Simulation summary

* half-Heusler yttrium platinum bismuthide, biaxial ε_∥ = -3%, (111) plane: PBEsol volume per atom 23.7 Å3/atom